Computed values

| compound | symmetry | theory | ideal switching field [MV/cm] |
|---|---|---|---|
| Ag2InS2Cl | Cmc21 | a switching path (energies and Berry phases in r2SCAN+rVV10) | 33.4 |
| příbramite (CuSbSe2) | Pnma | a symmetry test for polarity (on r2SCAN+rVV10's structure) | 0.0 |
| PbCsF3 | R3c | a switching path (energies and Berry phases in r2SCAN) | 23.5 |
| MoO3·H2O | C2 | a switching path (energies and Berry phases in r2SCAN+rVV10) | 2.9 |